Relaxed structures from a DFT study of Ni on In's site at the In core of the perfect 60° dislocation in InP (F-43m)

They can include metastable forms and reference structures, such as a clean host or a free molecule. Learned potentials proposed many of the starting structures, and made any amorphous part.

The defect in the dipole's cell (In287NiP288, net moment 1 μB), relaxed in r2SCAN:
576
Lattice="19.6787 -20.5315 -0.9592 23.5939 20.5315 0.4259 0 0 16.707" pbc="T T T"
P 25.792 -0.409 -0.322
P 23.961 -3.813 -0.058
In 19.055 -2.972 -0.065
P 16.714 -3.881 0.039
In 26.376 -2.942 -0.05
P 21.725 -7.241 0.123
P 29.093 -7.181 0.141
In 24.131 -6.382 0.092
P 31.579 -3.556 0.099
P 21.507 -17.536 0.207
In 23.967 -16.659 0.201
P 24.135 -14.09 0.222
In 26.582 -13.255 0.229
P 26.643 -10.666 0.193
In 21.782 -9.805 0.198
In 29.078 -9.798 0.22
In 16.904 -6.42 0.203
In 31.519 -6.215 0.196
P 11.419 -0.639 0.236
In 16.789 -16.678 0.264
P 16.944 -14.124 0.33
In 19.342 -13.237 0.258
P 19.382 -10.679 0.257
In 14.61 -9.853 0.389
P 14.547 -7.323 0.404
In 12.06 -3.093 0.448
In 34.198 -2.885 0.405
P 12.229 -10.72 0.525
In 9.821 -6.629 0.635
P 42.124 -0.465 0.58
In 37.442 0.439 0.602
P 34.965 -0.4 0.665
P 7.408 -7.353 0.757
P 9.801 -4.139 0.796
P 37.978 2.96 0.76
In 33.334 4.075 0.833
In 5.355 -2.938 0.928
P 30.896 3.244 0.873
In 35.825 7.296 0.868
P 33.398 6.572 0.97
P 6.034 -0.451 1.138
In 1.307 0.462 1.102
In 28.695 7.255 1.092
In 31.007 10.66 1.09
In 8.569 0.382 1.162
P 9.213 2.897 1.194
P 28.629 9.801 1.185
In 11.798 3.606 1.282
P 11.775 6.255 1.26
P 26.312 6.426 1.329
In 14.19 7.209 1.328
P 14.209 9.826 1.263
P 21.488 9.812 1.349
In 16.646 10.673 1.332
In 23.886 10.69 1.311
P 23.951 13.247 1.346
P 16.725 13.258 1.33
In 26.348 14.14 1.294
In 26.487 3.886 1.397
P 19.12 6.39 1.393
In 21.524 7.25 1.383
In 19.172 14.092 1.369
P 19.397 16.656 1.432
P 26.544 16.691 1.391
In 21.856 17.545 1.435
P 14.927 -0.554 1.471
P 16.87 2.956 1.452
P 24.142 2.965 1.493
In 19.279 3.825 1.487
In 17.268 0.404 1.638
P 22.169 -0.458 1.734
P 29.31 -0.416 1.743
In 24.531 0.433 1.736
In 31.365 0.959 1.909
P 20.289 -3.846 2.042
In 22.671 -2.984 2.006
P 27.689 -3.79 2.076
In 15.502 -3.005 2.109
In 30.132 -2.884 2.132
P 25.378 -7.237 2.193
In 20.49 -6.398 2.205
In 27.8 -6.371 2.212
P 17.919 -17.571 2.34
In 20.343 -16.662 2.299
P 20.518 -14.103 2.34
In 22.936 -13.231 2.31
P 22.991 -10.664 2.288
P 30.277 -10.722 2.321
In 18.184 -9.822 2.348
In 25.413 -9.814 2.273
P 18.11 -7.274 2.291
P 32.73 -7.158 2.308
In 15.789 -13.234 2.423
P 15.8 -10.696 2.465
In 13.359 -6.482 2.507
In 35.202 -6.384 2.455
P 13.222 -3.962 2.517
P 35.386 -3.804 2.501
In 11.04 -9.915 2.634
In 37.904 -2.992 2.563
P 11.013 -7.407 2.706
P 38.537 -0.48 2.687
In 40.995 0.431 2.672
In 33.985 0.712 2.767
In 36.878 3.932 2.834
In 6.285 -6.454 2.864
In 8.775 -3.181 2.913
P 34.461 3.203 2.929
P 36.99 6.454 2.943
P 6.374 -3.917 2.994
In 29.902 4.012 3.143
In 32.24 7.363 3.093
P 2.438 -0.433 3.186
In 4.91 0.46 3.221
P 5.473 2.992 3.247
P 29.859 6.525 3.227
P 32.212 9.877 3.168
P 9.522 -0.737 3.28
In 7.987 3.795 3.277
P 8.103 6.382 3.282
In 10.569 7.187 3.335
In 13.005 10.746 3.336
In 27.46 10.688 3.284
In 13.561 0.257 3.435
P 13.145 2.841 3.394
P 15.455 6.369 3.433
In 25.116 7.284 3.413
P 17.863 9.81 3.426
P 25.069 9.831 3.394
In 20.284 10.665 3.439
P 27.487 13.233 3.361
In 22.781 14.111 3.442
P 27.632 3.007 3.515
In 15.563 3.781 3.51
P 22.738 6.397 3.477
In 17.878 7.233 3.473
P 20.363 13.231 3.454
P 23.006 16.668 3.515
In 25.43 17.583 3.49
P 20.535 2.97 3.596
In 22.917 3.845 3.57
P 18.548 -0.456 3.769
In 20.92 0.426 3.788
In 28.075 0.5 3.796
P 25.758 -0.475 3.855
P 23.935 -3.849 4.12
In 19.056 -2.973 4.111
In 26.346 -2.991 4.129
P 16.715 -3.879 4.215
P 21.711 -7.258 4.3
P 29.09 -7.189 4.318
In 24.117 -6.41 4.27
P 31.574 -3.569 4.28
P 21.505 -17.538 4.381
In 16.769 -16.681 4.425
In 23.966 -16.661 4.377
P 24.133 -14.092 4.397
In 26.581 -13.259 4.406
In 19.333 -13.244 4.431
P 19.373 -10.687 4.432
P 26.641 -10.67 4.369
In 21.774 -9.818 4.374
In 29.077 -9.804 4.396
In 16.909 -6.418 4.381
In 31.517 -6.226 4.375
P 11.419 -0.633 4.412
P 16.934 -14.128 4.5
In 14.621 -9.846 4.568
P 14.552 -7.317 4.581
In 12.063 -3.085 4.627
In 34.193 -2.879 4.578
P 12.242 -10.71 4.705
In 9.826 -6.618 4.813
P 42.125 -0.466 4.752
P 34.934 -0.382 4.83
In 37.424 0.444 4.772
P 7.412 -7.336 4.937
P 37.949 2.967 4.907
P 9.804 -4.13 4.975
In 5.356 -2.939 5.101
In 33.427 4.071 5.095
In 35.849 7.306 5.055
P 31.079 3.172 5.239
P 33.434 6.575 5.166
P 6.034 -0.451 5.313
In 8.569 0.383 5.337
In 1.308 0.46 5.277
In 28.664 7.337 5.333
In 31.017 10.68 5.273
P 9.214 2.898 5.37
P 11.775 6.255 5.437
P 14.209 9.826 5.44
P 28.623 9.862 5.376
In 11.801 3.607 5.46
P 26.311 6.423 5.499
In 14.192 7.209 5.506
P 21.49 9.812 5.527
In 16.647 10.672 5.509
In 23.888 10.692 5.49
P 23.952 13.248 5.523
P 16.726 13.258 5.505
In 19.173 14.093 5.546
In 26.352 14.136 5.462
P 14.927 -0.553 5.648
P 16.87 2.957 5.632
In 26.444 3.881 5.592
P 19.12 6.389 5.573
In 21.524 7.25 5.564
P 19.398 16.656 5.607
P 26.546 16.688 5.563
In 21.857 17.544 5.611
P 24.108 2.957 5.681
In 19.28 3.824 5.669
In 17.269 0.404 5.816
P 22.163 -0.466 5.911
P 29.313 -0.425 5.918
In 24.525 0.424 5.907
P 20.284 -3.851 6.22
In 22.665 -2.992 6.183
In 31.403 0.865 6.236
P 27.679 -3.807 6.253
In 15.504 -3.003 6.285
In 30.119 -2.897 6.308
P 25.373 -7.247 6.371
In 20.488 -6.402 6.383
In 27.795 -6.385 6.39
P 17.908 -17.567 6.505
In 20.335 -16.664 6.47
P 20.513 -14.105 6.514
In 22.933 -13.236 6.485
P 22.987 -10.669 6.464
P 30.277 -10.724 6.498
In 18.188 -9.823 6.526
In 25.41 -9.822 6.451
P 18.11 -7.276 6.469
P 32.73 -7.162 6.487
In 15.801 -13.233 6.604
P 15.806 -10.696 6.644
In 35.201 -6.383 6.628
In 13.364 -6.478 6.683
P 13.224 -3.957 6.694
P 35.386 -3.801 6.671
In 37.904 -2.989 6.738
In 11.05 -9.907 6.81
P 38.536 -0.476 6.85
In 40.995 0.433 6.841
P 11.017 -7.4 6.884
In 6.287 -6.442 7.043
In 34.036 0.684 7.002
In 36.939 3.925 7.032
In 8.775 -3.174 7.091
P 37.008 6.45 7.127
P 6.374 -3.908 7.173
P 34.547 3.166 7.155
In 32.258 7.378 7.273
P 32.22 9.889 7.347
P 2.437 -0.436 7.363
In 4.908 0.457 7.397
P 5.472 2.989 7.423
In 29.917 4.05 7.354
P 29.869 6.556 7.416
P 9.523 -0.731 7.457
In 7.986 3.793 7.453
P 8.102 6.38 7.459
In 10.568 7.185 7.512
In 13.004 10.744 7.513
In 27.449 10.721 7.477
P 27.484 13.258 7.544
In 13.563 0.259 7.613
P 13.149 2.843 7.573
P 15.457 6.371 7.613
In 25.119 7.281 7.591
P 17.865 9.81 7.604
P 25.071 9.83 7.573
In 20.287 10.665 7.617
P 20.365 13.232 7.632
In 22.783 14.112 7.62
P 27.653 3.01 7.677
In 15.569 3.783 7.692
P 22.742 6.394 7.657
In 17.881 7.233 7.653
P 23.007 16.669 7.693
In 25.433 17.577 7.666
P 20.532 2.967 7.783
In 22.912 3.841 7.764
P 18.549 -0.456 7.947
P 25.757 -0.476 8.028
In 20.922 0.423 7.967
In 28.072 0.495 7.969
P 23.935 -3.85 8.297
In 19.056 -2.974 8.289
In 26.345 -2.993 8.306
In 24.117 -6.41 8.447
P 16.715 -3.879 8.393
P 26.64 -10.673 8.547
P 21.711 -7.257 8.478
P 29.09 -7.192 8.496
P 31.574 -3.57 8.454
P 21.5 -17.537 8.553
In 16.798 -16.68 8.613
In 23.963 -16.662 8.551
P 24.131 -14.094 8.574
In 26.579 -13.261 8.582
In 19.341 -13.242 8.611
P 19.376 -10.686 8.611
In 21.776 -9.818 8.552
In 29.076 -9.806 8.574
In 16.91 -6.417 8.559
In 31.516 -6.226 8.552
P 11.42 -0.629 8.589
P 16.945 -14.126 8.682
In 14.625 -9.845 8.745
P 14.554 -7.316 8.758
In 12.065 -3.081 8.805
In 34.201 -2.895 8.758
P 12.246 -10.71 8.881
P 42.118 -0.461 8.928
In 9.828 -6.613 8.99
P 35 -0.42 9.036
In 37.466 0.437 8.961
P 7.413 -7.328 9.114
P 37.991 2.958 9.107
P 9.805 -4.125 9.152
In 35.858 7.307 9.231
In 5.355 -2.938 9.282
In 33.449 4.068 9.271
P 33.443 6.573 9.342
P 31.094 3.193 9.439
P 6.033 -0.45 9.492
In 8.568 0.383 9.516
In 1.304 0.46 9.452
P 9.212 2.898 9.548
In 28.665 7.358 9.519
In 31.02 10.689 9.452
In 11.798 3.606 9.636
P 11.774 6.255 9.614
P 14.208 9.828 9.618
P 28.623 9.879 9.556
P 26.321 6.424 9.675
In 14.19 7.21 9.683
In 21.532 7.248 9.745
P 21.492 9.81 9.706
In 16.645 10.675 9.684
In 23.891 10.691 9.67
P 23.953 13.247 9.702
P 16.724 13.261 9.681
In 19.172 14.096 9.721
In 26.352 14.136 9.653
P 26.545 16.688 9.746
P 14.929 -0.551 9.826
P 16.882 2.96 9.816
In 26.483 3.883 9.774
P 19.127 6.389 9.753
P 19.396 16.661 9.783
In 21.856 17.548 9.787
P 24.14 2.963 9.866
In 19.296 3.825 9.861
In 17.271 0.407 9.994
P 22.173 -0.46 10.089
P 29.314 -0.42 10.093
In 24.538 0.427 10.087
P 20.287 -3.847 10.398
P 27.681 -3.803 10.429
In 22.669 -2.987 10.361
In 31.419 0.857 10.355
P 25.374 -7.244 10.548
In 15.506 -3.001 10.463
In 30.121 -2.892 10.48
P 22.989 -10.667 10.643
In 25.412 -9.819 10.628
P 18.111 -7.274 10.648
In 20.49 -6.399 10.56
In 27.797 -6.38 10.566
P 17.924 -17.57 10.694
In 20.347 -16.663 10.652
P 20.518 -14.103 10.694
In 22.936 -13.234 10.664
P 30.276 -10.722 10.677
In 18.189 -9.821 10.704
P 32.728 -7.158 10.667
In 15.803 -13.234 10.782
P 15.806 -10.696 10.823
In 35.201 -6.387 10.809
In 13.366 -6.476 10.86
P 13.226 -3.956 10.872
P 35.387 -3.808 10.857
In 37.904 -2.991 10.918
In 11.052 -9.904 10.984
In 41.001 0.432 11.029
P 11.019 -7.397 11.06
P 38.546 -0.481 11.05
In 6.286 -6.447 11.223
In 34.036 0.671 11.163
In 36.946 3.923 11.213
In 8.774 -3.179 11.27
P 34.556 3.152 11.331
P 37.01 6.448 11.306
P 6.373 -3.912 11.352
In 32.263 7.384 11.445
P 2.435 -0.431 11.539
P 32.223 9.895 11.523
P 9.522 -0.735 11.636
In 4.907 0.46 11.574
P 5.47 2.991 11.599
In 7.984 3.795 11.63
In 29.975 4.067 11.577
P 8.101 6.382 11.637
P 29.873 6.573 11.592
P 13.144 2.84 11.748
In 10.567 7.186 11.69
In 13.003 10.747 11.691
In 27.46 10.698 11.675
P 27.487 13.241 11.73
In 13.56 0.256 11.79
P 15.455 6.37 11.788
P 22.755 6.394 11.838
In 17.878 7.235 11.827
In 25.134 7.28 11.772
P 17.863 9.812 11.778
P 25.074 9.828 11.753
In 20.284 10.667 11.792
P 20.363 13.234 11.806
In 22.78 14.113 11.796
In 25.429 17.583 11.844
P 27.703 3.026 11.87
In 15.562 3.782 11.865
P 23.005 16.671 11.869
P 20.576 2.978 11.972
In 22.973 3.845 11.967
P 18.555 -0.45 12.125
In 20.93 0.431 12.143
P 25.779 -0.46 12.207
In 28.099 0.512 12.16
P 23.943 -3.839 12.474
In 19.059 -2.969 12.467
In 26.354 -2.978 12.482
In 24.122 -6.401 12.624
P 16.718 -3.876 12.57
P 31.573 -3.557 12.633
P 21.507 -17.535 12.737
In 23.967 -16.659 12.732
P 26.642 -10.667 12.725
In 21.779 -9.813 12.729
P 21.716 -7.251 12.655
P 29.09 -7.182 12.674
In 16.911 -6.415 12.736
In 31.515 -6.215 12.731
In 16.798 -16.68 12.793
P 24.134 -14.09 12.753
In 26.581 -13.256 12.761
In 19.342 -13.24 12.789
P 19.379 -10.683 12.789
In 29.077 -9.798 12.753
P 11.418 -0.634 12.767
P 16.945 -14.126 12.861
In 14.623 -9.844 12.923
P 14.553 -7.316 12.936
In 34.194 -2.889 12.937
In 12.062 -3.087 12.982
P 12.242 -10.706 13.059
P 42.127 -0.464 13.11
In 37.443 0.437 13.146
In 9.826 -6.62 13.167
P 34.966 -0.409 13.225
P 7.412 -7.338 13.293
P 9.803 -4.133 13.33
P 37.99 2.956 13.291
In 33.457 4.077 13.426
In 35.86 7.314 13.407
In 5.354 -2.938 13.459
P 33.443 6.582 13.517
In 1.309 0.462 13.632
In 31.016 10.679 13.631
P 6.032 -0.45 13.668
In 8.567 0.382 13.693
P 9.211 2.897 13.724
P 31.029 3.482 13.813
In 11.796 3.606 13.813
P 11.774 6.254 13.791
In 28.716 7.298 13.753
P 14.208 9.827 13.794
P 28.636 9.833 13.752
In 23.887 10.69 13.846
In 26.348 14.14 13.826
P 19.122 6.39 13.924
P 26.337 6.434 13.858
In 14.189 7.209 13.858
In 21.527 7.251 13.916
P 21.488 9.813 13.879
In 16.645 10.673 13.861
P 23.951 13.248 13.876
P 16.725 13.257 13.86
In 19.172 14.093 13.898
P 26.543 16.691 13.921
P 14.925 -0.559 14.003
P 16.871 2.955 13.984
In 19.281 3.824 14.021
In 26.627 3.911 14.016
P 19.398 16.657 13.962
In 21.856 17.546 13.966
P 24.245 2.991 14.075
In 17.267 0.402 14.169
P 22.185 -0.443 14.265
P 29.353 -0.339 14.296
In 24.551 0.446 14.26
In 22.678 -2.972 14.536
P 20.295 -3.837 14.575
P 27.705 -3.765 14.606
In 15.498 -3.012 14.64
In 31.342 1.12 14.639
P 25.386 -7.226 14.725
In 20.495 -6.391 14.737
In 27.808 -6.352 14.745
In 30.142 -2.829 14.66
In 20.346 -16.66 14.831
In 22.939 -13.228 14.841
P 22.995 -10.659 14.819
In 25.417 -9.805 14.806
P 18.116 -7.27 14.824
P 32.73 -7.158 14.84
P 17.923 -17.569 14.875
P 20.521 -14.1 14.872
P 30.277 -10.722 14.853
In 18.191 -9.817 14.881
In 15.804 -13.229 14.96
P 15.808 -10.692 14.999
In 13.347 -6.498 15.037
In 35.202 -6.386 14.985
P 13.218 -3.974 15.047
P 35.387 -3.807 15.032
In 37.903 -2.994 15.095
In 11.012 -9.949 15.161
P 10.999 -7.434 15.236
P 38.548 -0.484 15.222
In 41.002 0.433 15.204
In 33.983 0.697 15.332
In 6.285 -6.448 15.4
In 8.773 -3.18 15.446
In 36.943 3.934 15.389
P 6.371 -3.913 15.528
P 34.55 3.17 15.502
P 37.007 6.456 15.482
In 32.153 7.281 15.6
P 2.437 -0.432 15.718
Ni 29.971 3.967 15.709
P 32.181 9.813 15.695
P 9.522 -0.737 15.812
In 4.909 0.46 15.752
P 5.473 2.991 15.778
In 7.986 3.795 15.808
P 29.837 6.206 15.757
P 8.103 6.382 15.813
In 27.457 10.707 15.84
P 13.143 2.839 15.924
In 10.568 7.187 15.866
In 25.125 7.278 15.946
P 25.071 9.828 15.926
In 13.004 10.747 15.867
P 27.484 13.247 15.901
In 13.559 0.255 15.966
In 15.561 3.781 16.039
P 15.454 6.369 15.963
P 22.743 6.397 16.007
In 17.878 7.233 16.002
P 17.862 9.81 15.956
In 20.283 10.666 15.968
P 20.363 13.232 15.984
In 22.78 14.112 15.973
P 23.006 16.669 16.046
In 25.429 17.583 16.021
P 20.544 2.971 16.126
P 27.967 3.166 16.135
In 22.927 3.844 16.103
P 18.551 -0.454 16.299
In 20.925 0.428 16.317
In 28.108 0.588 16.344
